At the SevenNet-0 (machine-learned potential) level, SrMgO2 (P3121) shows a volume of 16 Å³ per atom. According to r²SCAN, SrAg2SiSe4 (#121) has a volume of 25 Å³ per atom. At the PET-OMat-S (machine-learned potential) level, Mg2CdZnS4 (P3m1) shows a volume of 23 Å³ per atom. At the HSE level, Cu10SnGe (#12) shows a volume of 13 Å³ per atom.